trigonal F6 Li1 Rh1 Sr1 (P312) by PET-MAD-S 1.6 (machine-learned potential) -> second-order elastic constant C44 39.31 GPa, ν_VRH 0.316, polycrystalline longitudinal sound velocity 4.758 km/s, polycrystalline transverse sound velocity 2.467 km/s, elastic Debye temperature θD 342.4 K
monoclinic Cd3 Pb2 Si2 Sr2 Zn1 (C2) by DFT (PBEsol) -> enthalpy of formation -0.20 eV atom⁻¹